hcp Nb | RPA@r2SCAN | energy relative to bcc: 285.9 meV per atom
fcc Cr | ADP (force field) | energy relative to bcc: 86.17 meV per atom
fcc V | EAM (force field) | energy relative to bcc: 157.6 meV per atom